First-principles data

According to DFT-r2SCAN, Fr2KGa3F12 in No. 166 has a K 3p PDOS per atom integrated over occupied states of 6.0, an occupied K 3p band center relative to the valence band maximum of -8.83 eV, a Ga 4s PDOS per atom integrated over occupied states of 0.4, an occupied Ga 4s band center relative to the valence band maximum of -5.01 eV, a Ga 4p PDOS per atom integrated over occupied states of 0.6 and an occupied Ga 4p band center relative to the valence band maximum of -3.00 eV. According to DFT-r2SCAN, La2Mg4CuAu in Amm2 has an interband contribution to ε2 at 3 eV of 6.0 and an interband contribution to ε2 at 5 eV of 5.3. At the DFT-r2SCAN level, Hf2TiCu4Si4 in No. 71 shows an average volume per atom of 14.2 Å3/atom. At the DFT-r2SCAN level, Ba12Rh2Au5 in No. 12 shows a formation enthalpy of -0.47 eV atom⁻¹.